Within rev-vdW-DF2, the elementary step CH3NC(CH2)N* → CH2CN* + CH3N* over Al/Cu-terminated η2-CuAl(001) with lattice axes ordered b < c < a (remark: this method missed its lab check; the barrier may be too low, as DFT didn't follow the whole path) is found to have a forward activation barrier from the adsorbed reactant of 1.54 eV.
Within r2SCAN+rVV10//rev-vdW-DF2, the reaction N2H4* → 2 NH2* on Rh(100) (remark: the same calculation in rev-vdW-DF2 missed its lab check) is found to have a forward activation barrier from the adsorbed reactant of 0.52 eV and a transition-state energy relative to the gas-phase reactant of -1.37 eV.
Within RPBE//rev-vdW-DF2, CH3C(CH)CH* → CH3C(C)CH* + H*, Al/Cu-terminated θ-CuAl2(101) (remark: the surface itself rearranges) is found to have a forward activation barrier from the adsorbed reactant of 1.49 eV.
Within optB88-vdW//rev-vdW-DF2, the formation of AlCl2* and CH3CH(CH2)CH3* from Al(CH3CH(CH2)CH3)Cl2* on the Ni2Al3(10-11) surface terminated by aluminum (remark: the same calculation in rev-vdW-DF2 missed its lab check) is found to have a forward activation barrier from the adsorbed reactant of 1.10 eV and a transition-state energy relative to the gas-phase reactant of -1.53 eV.
Within rev-vdW-DF2, the reaction NiCp2* → Ni(Cp)* + (Cp)* on Ni/Si-terminated NiSi(111) precovered with 1.3 (Cp) per nm² (cell cross-section 1.54 nm^2) (remark: this method missed its lab check on clean surfaces' barriers; the saddle is mainly another motion than the bond's breaking) is found to have a forward activation barrier from the adsorbed reactant of 1.11 eV.
the reaction SiH2I2* → SiHI2* + H* on Si-terminated IrSi(011) (axes b < a < c) precovered with 2.5 CH2CHCH2 per nm² (cell cross-section 1.57 nm^2) was studied in RPBE//rev-vdW-DF2 (remark: it may split as it lands; the reactant is unbound in this method, so this means little), where its forward activation barrier from the adsorbed reactant equals 0.84 eV.
the reaction AlCl3* → AlCl2* + Cl* on Al-terminated RuAl(100) precovered with 5.6 Cl per nm² (cell cross-section 1.07 nm^2) was studied in rev-vdW-DF2 (remark: this method missed its lab check on clean surfaces' barriers; the saddle has no imaginary mode on a rigid slab; the search may have missed a lower arrangement of the layer), where its forward activation barrier from the adsorbed reactant equals 0.56 eV.
Within r2SCAN+rVV10//rev-vdW-DF2, the reaction TiCpCl3* → TiCpCl2* + Cl* on Al-terminated Al3Ti(110) precovered with 2.9 CH3CH(CH2)CH3 per nm² (cell cross-section 1.4 nm^2) (remark: the same calculation in rev-vdW-DF2 missed its lab check on clean surfaces' barriers; the program warned about an electronic state; the layer rearranges into a higher form than its reference, and a lower one may exist; the search may have missed a lower arrangement of the layer) is found to have a forward activation barrier from the adsorbed reactant of 0.23 eV.